Simulation summary

orthorhombic BaMnS$_{2}$ [Cmcm] by r²SCAN+rVV10 -> ΔH$_{f}$ -1.8 eV per atom
CaAl12O19 [P63/mmc], neutral O vacancy, site 6h at 0.82 0.64 0.25, O-rich by r²SCAN -> E$_{form}$ 6.8 eV
baddeleyite (ZrO$_{2}$), ($\mathrm{Cl_{O}}$–$\mathrm{H_{i}}$) defect complex by HSE (remark: at or just beyond a band edge in HSE06) -> (−/2−) level relative to the valence band maximum 5.21 eV, (−/2−) level's depth below the conduction band minimum 0.00 eV
TiTaC2 [P4/mmm], dilute Si solute by r²SCAN (remark: it replaces Ta) -> dissolution enthalpy under solute-saturated conditions 3.10 eV, relaxation volume ΔV$_{rel}$ -4.9 Å³ per solute atom
wurtzite BeO [P6$_{3}$mc], interstitial indium diffusion, q = +3 by HSE (remark: In r2SCAN a form with the displaced host atom further from the guest, or the host further rearranged, lies up to 0.2 eV below the lowest compact form) -> migration barrier in the (0 0 1) plane 2.39 eV
sellaite (MgF$_{2}$), interstitial fluorine diffusion, ion charge: -1, path: the easiest by r²SCAN on a learned potential's paths -> migration energy barrier 0.00 eV
Pd5ZnSe [P4/mmm], (001) surface, ending in half a plane of Se over 2 Pd by r²SCAN -> half the trace of the surface stress tensor (tensile positive) 1.6 N/m
monoclinic Sb$_{3}$Se$_{4}$ [C2/m] by r²SCAN+rVV10 -> E$_{exf}$ 18.7 meV Å⁻², E$_{exf}$ per atom 41 meV atom⁻¹, monolayer density of states at the Fermi level 0.18 per eV per atom, monolayer work function 4.65 eV, monolayer thickness t (top to bottom atomic plane) 10.02 Å